When a 2D form of WMoS3Se (uniaxially strained in-plane by +1%, normal to a shortest lattice vector) is calculated with GFN1-xTB (tight binding), the average electron effective mass is 0.50 m0.
We ran DFT-PBEsol on RbCuF6 [R-3m] and found that its average electron effective mass is 2.99 m0.